Calculated properties

According to r²SCAN, TiVSn4 (I4/mcm) has a site moments (Ti) of -1.02 μB and a site moments (V) of 1.83 μB. At the r²SCAN level, TaRuOsAl (F-43m) shows a calculated band gap with spin-orbit coupling of 0.00 eV. According to r²SCAN, K2NaPO4 (I-4) has a mean Bader basin volume (K) of 19.8 Å³, a mean Bader basin volume (Na) of 8.8 Å³, a mean Bader basin volume (P) of 2.9 Å³ and a mean Bader basin volume (O) of 18.0 Å³. According to r²SCAN, Ta3VW (C2/m) has an electrons per atom (filled shells, Ta 5d) of 4.0, a band centre from the Fermi level (filled shells, Ta 5d) of -1.99 eV, an electrons per atom (filled shells, V 3d) of 3.8, a band centre from the Fermi level (filled shells, V 3d) of -1.40 eV, an electrons per atom (filled shells, W 5d) of 5.1 and a band centre from the Fermi level (filled shells, W 5d) of -2.06 eV. At the r2SCAN+rVV10 level, Ag2HgSnSe2S2 (Fmm2) shows an interband ε2 (0.5 eV) of 2.7, an interband ε2 (0.75 eV) of 2.8, an interband ε2 (1 eV) of 2.8, an interband ε2 (1.25 eV) of 2.9, an interband ε2 (1.5 eV) of 3.6 and an interband ε2 (2 eV) of 4.7. At the r²SCAN level, Rb2Ge4O7 (P-3m1) shows a mean Bader basin volume (Rb) of 24.2 Å³, a mean Bader basin volume (Ge) of 15.4 Å³ and a mean Bader basin volume (O) of 16.2 Å³. According to r²SCAN, NpNb2O8 (C2/m) has an energy above hull of 17 meV/atom, a cohesive energy of 6.53 eV/atom, a density of 6.78 g/cm³ and a formation energy with spin-orbit coupling of -2.917 eV/atom. At the r²SCAN level, Mg5Ga (Amm2) shows a mean Bader basin volume (Mg) of 15.0 Å³ and a mean Bader basin volume (Ga) of 40.8 Å³. At the r²SCAN level, Y2Fe3Al9 (C2/c) shows a formation energy of -0.36 eV/atom. At the r²SCAN level, LaNiRhGaP (P4/nmm) shows a mean Bader charge (La) of 1.54 e, a mean Bader charge (Ni) of -0.59 e, a mean Bader charge (Rh) of -0.27 e, a mean Bader charge (Ga) of -0.11 e and a mean Bader charge (P) of -0.57 e. At the r²SCAN level, LaScIrO6 (P-31c) shows a hole mass (in the ab plane) of 3.7 m_e and a hole mass (along c) of 2.7 m_e. At the r²SCAN level, SrHgZnF6 (P-31c) shows a quadrupole coupling size (Zn) of 2.10 MHz, a highest NQR line (Zn) of 0.629 MHz, a field gradient Vzz (F) of -6.32 ×10²¹ V/m² and a field gradient's asymmetry (F) of 0.37. At the HSE06 level, Na2Mg(PO4)F (Pbcn) shows a calculated least direct gap of 6.78 eV and a calculated band gap with spin-orbit coupling of 6.78 eV. According to r2SCAN shifted to the HSE06 gap, antiperovskite Mg3BiN has a refractive index at long wavelengths of 3.42, an electronic permittivity of 11.7, a refractive index at 589 nm of 3.98, an onset of direct absorption at 1 per μm of 1.48 eV, a calculated onset above band gap of 0.22 eV and an onset of direct absorption at 10 per μm of 1.92 eV. At the r2SCAN+rVV10 level, LiIrCl6 (C2) shows a magnetic moment of 0.00 μB/atom. At the r²SCAN level, SrPt4Ge2 (P4_2/mnm) (remark: metallic, and in good metals electrons carry most of the heat) shows a bulk over shear modulus of 2.98, a longitudinal sound speed of 4.13 km/s, a transverse sound speed of 1.99 km/s, a mean sound speed of 2.24 km/s, a Debye temperature of 255 K and a minimum lattice thermal conductivity of 0.66 W/(m K).